[r2SCAN+rVV10] AlTeSe4 (space group P2/m): G = 20.4 GPa, modulus of elasticity = 51.0 GPa, Poisson's ratio = 0.25, crystal density = 5.25 g/cm³, bulk modulus B = 26.0 GPa, Ranganathan–Ostoja-Starzewski anisotropy index = 3.7
[r2SCAN+rVV10] K2GaSb2 (space group Pnma): valence-band separation Ev1 − Ev2 = 0.00 eV